DFT results

CaZn2Al2Se6 in P1, triclinic by DFT (r2SCAN) -> average electron effective mass 0.25 m0
Pb3Cd2S2Se3 in R3m, rhombohedral by LC-ωPBE -> calculated energy gap 5.08 eV